Calculated properties

Crystal, System, Functional, Remark, Result
aqueous cleavage of the Si-B bond of SiH2(OH)-BH3⁻ (a cluster model of boron-doped silicon) by acid hydrolysis with H3O⁺, "direct mechanism with no adduct intermediate, 3 additional explicit waters, etchant concentration 1 mol/L", DLPNO-CCSD(T)/CBS//B3LYP-D4 plus ωB97M-V/SMD solvation, "this method missed its lab check; the change with temperature is unreliable; probably too high, as the hydronium must stay beside the bond", log10(k_Eyring/s⁻¹) per bond at 80 °C with 1 mol/L etchant 1.5; log10(k_Eyring/s⁻¹) per bond at 160 °C with 1 mol/L etchant 2.0
Ga-P bond oxidation in an aqueous medium with HO2⁻ as the oxidant (GaP represented by a Ga(OH)2(H2O)-PH2 cluster), "3 more waters included explicitly, 1 mol dm⁻³ etchant, oxidation proceeds stepwise", r2SCAN-D4/SMD//B3LYP-D4, "this method missed its lab check; the change with temperature is unreliable; the metal has fewer neighbors than in many solids, so may react far more easily than its film; the metal may hold too few waters; ωB97M-V's barriers on metals are below measured ones", log10(k_Eyring/s⁻¹) per bond at 80 °C with 1 mol/L etchant 3.7
"Si-C oxidation in Si(OH)F2-CH2SiH3 (SiC or SiCO cluster model) by H2O2 with F⁻, aqueous", "multi-step oxidation pathway, 3 extra explicit waters, 1 mol L⁻¹ pre-associated etchant", ωB97M-V/C-PCM//B3LYP-D4, "this method missed its lab check; the change with temperature is unreliable; probably too high, as this functional overestimates saddles with a long O-O bond", "log₁₀(k_TST/s⁻¹) per bond (80 °C, [preassociated etchant] = 1 M) -6.8"
the aqueous cleavage of the Al-N bond of AlCl2(H2O)-NH2 (a cluster model of AlN) by water, "3 further explicit waters, in pure water, hydrolysis", ωB97M-V/C-PCM//B3LYP-D4, "this method missed its lab check; the change with temperature is unreliable; the metal has fewer neighbors than in many solids, so may react far more easily than its film; the metal may hold too few waters; ωB97M-V's barriers on metals are below measured ones", base-10 logarithm of the per-bond Eyring rate (s⁻¹) in neat water at 80 °C 6.4; base-10 logarithm of the per-bond Eyring rate (s⁻¹) in neat water at 160 °C 7.5
"aqueous H2O2 oxidation of Si–H in Si(OSiH3)(SiH3)2-H with HCl present, a native-oxide-on-silicon cluster model", "multi-step oxidation pathway, 3 extra explicit waters, 1 mol L⁻¹ pre-associated etchant", r2SCAN-D4/SMD//B3LYP-D4, this method missed its lab check; the change with temperature is unreliable, "log₁₀(k_TST/s⁻¹) per bond (80 °C, [preassociated etchant] = 1 M) -2.9"
breaking of the Si-N bond by OH⁻(aq) in SiN_x modeled as the cluster SiF3-N(SiH3)2, "microsolvated with 1 extra H2O, 1 mol·L⁻¹ etchant, associative (via adduct)", DLPNO-CCSD(T)/CBS//B3LYP-D4 plus ωB97M-V/SMD solvation, this method missed its lab check; the change with temperature is unreliable; with so few waters the barrier may be far off; ωB97M-V's Si-N barriers are far below those from measured etch rates, log10(k_Eyring/s⁻¹) per bond at 80 °C with 1 mol/L etchant -1.7
reaction in which HO2⁻ in water oxidizes the silicon–silicon bond of the Si model cluster SiF3-SiH2OH, "3 more waters included explicitly, 1 mol dm⁻³ etchant, oxidation proceeds stepwise", PBE0-D3(BJ)/SMD//B3LYP-D4, this method missed its lab check; the change with temperature is unreliable, log10(k_Eyring/s⁻¹) per bond at 80 °C with 1 mol/L etchant 5.0
"aqueous oxidation of the Ge-Si bond of Ge(OH)2-Si on an edge of a ten-atom cage cut from silicon and capped with H, as on a (100) face, with Si elsewhere (a cluster model of SiGe) by HO2⁻", "3 more waters included explicitly, 1 mol dm⁻³ etchant, oxidation proceeds stepwise", PBE0-D3(BJ)/SMD//B3LYP-D4, this method missed its lab check; the change with temperature is unreliable; ωB97M-V's barriers for Ge and SiGe are far above those from measured etch rates, log10(k_Eyring/s⁻¹) per bond at 80 °C with 1 mol/L etchant 7.1